monoclinic SrCoAsO5 (C2) was studied in PBE+U, where its magnetic moment per atom equals 0.17 μB per atom.

orthorhombic CoZrN2Cl (F222) (+3.6% biaxial strain in the (001) plane) was studied in PBEsol, where its magnetic moment per atom equals 0.00 μB per atom.

Within PBEsol, trigonal CrTiNbN3 (P3m1) is found to have a magnetic moment per atom of 0.37 μB per atom.

tetragonal La3FeAl2O9 (P4/mmm) was studied in r2SCAN, where its magnetic moment per atom equals 0.15 μB per atom.

Within r2SCAN, rhombohedral RuAu4 (R-3m) (+0.75% biaxial strain in the (0001) plane) is found to have a magnetic moment per atom of 0.31 μB per atom.

cubic MoFe2Al (Fm-3m) was studied in HSE06 (remark: not the ground state; doubtful), where its magnetic moment per atom equals 0.24 μB per atom.

orthorhombic MoTi2VO8 (Cmm2) was studied in rSCAN, where its magnetic moment per atom equals 0.25 μB per atom.

rhombohedral CaCeFe2O6 (R32) (at 4 GPa) was studied in PBEsol, where its magnetic moment per atom equals 0.52 μB per atom.

Within PBE, La2Ni5Cu5 (Pmmm) is found to have a magnetic moment per atom of 0.00 μB per atom.

HfTiVN3 (C2/c) was studied in RPBE, where its magnetic moment per atom equals 0.19 μB per atom.

Within r2SCAN, NaCoF4 (Pbcn) is found to have a magnetic moment per atom of 0.00 μB per atom.

Within LDA, rhombohedral MnFeBr6 (R3) (+2.4% biaxial strain in the (0001) plane) is found to have a magnetic moment per atom of 0.12 μB per atom.